Calculated properties

Compound; Space group; Case; Theory; Remark; Result
low-density amorphous InGaZnO4 (5.24 g/cm³); -; "Ga atom (bonded to 4 O; 3.09 Å from the defect) at an O vacancy (charge +2; the missing O was bonded to 1 In and 2 Zn; nearest metals Zn at 2.2 Å, In at 2.4 Å, Zn at 3.0 Å, Ga at 3.1 Å and Ga at 3.2 Å)"; LAK on r²SCAN geometries; "such values missed their lab check; a learned potential made the glass"; ⁷¹Ga quadrupolar coupling constant C_Q 16.4 MHz
monoclinic ZrO2; P21/c; Co on Zr's site, net spin 5 μB at charge +2 and 4 μB at charge +1; HSE06; "the same atoms are lower as another defect; the spin is unsure; from an extrapolated curve; such values missed their lab check"; "relaxation energy in charge state +2, from the equilibrium geometry of charge state +1 1.02 eV; electron–phonon coupling strength (Huang–Rhys factor) in charge state +2, from the geometry of charge state +1 25"
hydrogenated amorphous silicon nitride (SiN:H) with 20% H (modelled as Si44N62H26); -; one Ar atom, at one cell's lowest site, centred 2.16 Å from the nearest atom of the undisturbed glass, closest contact Ar to H 2.31 Å; r²SCAN on r²SCAN+rVV10 geometries; "not checked against measurements; the glass is a bond-switching model"; solution energy (relative to the free gas, negative if bound) 0.68 eV
Al-doped 4H-SiC (P6₃mc, 1.0×10²¹ cm⁻³, 2.08% of Si sites substituted); -; ordered array of neutral impurities on hexagonal (h) sites, 4 nearest-neighbor C, pure host's r2SCAN lattice, local symmetry 3m, spin-orbit coupling neglected; LAK on r²SCAN geometries; "the same calculation in HSE06 missed its lab check; another form is close in energy, and other methods may prefer it"; "optical effective mass of the undoped host at the same hole concentration in the rigid-band approximation 1.07 m0; bare plasma frequency ω_p of the pristine host under rigid-band p-type doping to the same carrier density 1.14 eV"
CH3I adsorbate on Al3Ti(110), Al-terminated; -; -; rev-vdW-DF2; -; "minimum bond length from adsorbed-species iodine to surface aluminum 3.00 Å; maximum C-H bond length within the adsorbate 1.10 Å; adsorbate C–I bond length 2.17 Å"
H3O⁺-assisted hydrolysis of Si(CH3)2(NH2)–NHSiH3 (a cluster mimicking SiCN) at the Si–N bond in water; -; 3 additional explicit water molecules, 1 M etchant, associative pathway, not the lowest path found; ωB97M-V/SMD//B3LYP-D4; "this method missed its lab check; ωB97M-V's Si-N barriers are far below those from measured etch rates"; Gibbs free energy barrier at 25 °C (largest rise from the reactants or any preceding minimum) 60.8 kJ/mol
3C-SiC; F-43m; Mo-for-Si substitution, net charge +2 per defect, number density 1 x 10^20/cm^3, scattering by free charge carriers excluded; r²SCAN + T-matrix and Boltzmann transport; "this method missed its lab check on dopants that give free carriers; the defect's scattering is probably a little low"; "mean phonon scattering rate at 2 THz due solely to defect-induced IFC changes 0.18 ns⁻¹; mean phonon scattering rate at 3 THz due solely to defect-induced IFC changes 0.93 ns⁻¹; mean phonon scattering rate at 4 THz due solely to defect-induced IFC changes 2.9 ns⁻¹; mean phonon scattering rate at 6 THz due solely to defect-induced IFC changes 13 ns⁻¹; mean phonon scattering rate at 8 THz due solely to defect-induced IFC changes 47 ns⁻¹; mean phonon scattering rate at 12 THz due solely to defect-induced IFC changes 54 ns⁻¹"
amorphous Ga-Zn oxide (Ga:Zn = 1:2); -; "Zn atom (with a share of the trapped electrons; neighbours O at 1.97, 2.02 and 2.18 Å; nearest metal Zn at 2.45 Å; 1.6 Å from the defect) at an O vacancy holding one H (charge -1; as H on metal; the missing O was bonded to 1 Ga and 3 Zn; nearest metals Zn at 1.5 Å, Zn at 1.6 Å, Zn at 1.8 Å, Zn at 2.0 Å and Zn at 3.3 Å)"; LAK ΔSCF on r²SCAN geometries; "not checked against measurements; a learned potential made the glass; metals trap two of the electrons, and in HSE06 such forms are almost never as stable as charge +1; without the cell's charged background, about 0.2 eV higher per unit of positive charge"; E_B(Zn 2p) − ⟨E_B(Zn 2p, defect-free film)⟩ 0.22 eV
Mo adatom on a free-standing 1H-WS2 monolayer with a nearest-neighbour S divacancy in the top layer; -; adsorption geometry, approach from the underside; r²SCAN+rVV10; this method missed its lab check; height relative to the layer mid-plane (negative below) -3.02 Å
free-standing 2H-phase MoTe2 monolayer with one Te atom replaced by OH; -; -; rev-vdW-DF2; "the same atoms are lower as another defect; such values missed their lab check"; "charge-state transition level (1+/0) referenced to the VBM 0.70 eV; charge-state transition level (1+/0) under the CBM 0.41 eV; ε(+1/0) vs. vacuum -4.38 eV; charge-state transition level (0/1-) referenced to the VBM 1.22 eV; charge-state transition level (0/1-) under the CBM -0.11 eV; ε(0/-1) vs. vacuum -3.86 eV"
first transition state in the aqueous oxidation of the Si-C bond of Si(OH)3-CH2SiH3 (a cluster model of SiC or SiCO) by H2O2; -; "3 further explicit waters, etchant at 1 mol/L, multistep oxidation; at this point: Si-O forms and 2 H transfers"; B3LYP-D4/C-PCM; -; "internuclear distance of the scissile Si–C bond to the leaving group 1.881 Å; imaginary-mode frequency ν_i (magnitude) 550 cm^-1; silicon–oxygen separation along the forming bond 1.932 Å; ∠(incoming group···central atom–leaving group) 86 °"
antiparallel MoSe2-on-WSe2 heterobilayer with AbA CbC stacking; -; stacking sequence read from the bottom, uppercase = anion, commensurately strained, vertical applied field E = D/ε_0, up is positive, frozen geometry; LDA; not checked against measurements; calculated band gap E_g under a 2 V/nm external electric field 1.329 eV